WRu$_{2}$Si, (110) film, about 8 Å thick (on the ordered crystal's own axes), with Ni for the outermost Ru by DFT (LDA) -> work function 4.70 eV
Pt$_{5}$SSe$_{9}$ in P3m1, #156, neutral Se self-interstitial (Se$_{\mathrm{i}}$), 45-atom cell, from the pure elements by HSE06+D3(BJ) (remark: doubtful: it includes the strain energy of another functional's geometry) -> E$_{f}$ 1.01 eV
thortveitite (scandium disilicate) in C2/m, #12, La atom occupying a Sc lattice site (La$_{\mathrm{Sc}}$), 1 in 6 by Hartree-Fock -> calculated widest DOS gap near the Fermi level E$_{F}$ 15.55 eV, calculated E$_{LUMO}$ − E$_{HOMO}$ 15.55 eV
Co$_{2}$Pt in Pnma, #62, (100) surface, 5.1 Å film by DFT-PBEsol -> net spin moment 1.38 μB/atom
cesium hexafluoroplatinate(IV) in P$\bar{3}$m1, #164, (11$\bar{2}$0) surface, 9.3 Å film by TASK -> ionisation energy 6.24 eV
Fe4PtPd in F-43m, Au substituting for Fe, 1 in 16 by PBEsol+DMFT -> largest lasting magnetic moment of any d shell in the paramagnetic regime 2.188 Bohr magnetons, largest equal-time local magnetic moment of any d shell 2.552 Bohr magnetons
Ag2Al in C2/m by DFT-r2SCAN -> shortest interatomic distance d$_{min}$ 2.786 Å
VNi$_{2}$Ga in P4/mmm, #123, (110) surface, 7.4 Å film by DFT-r2SCAN -> surface energy γ 1.95 J/m^2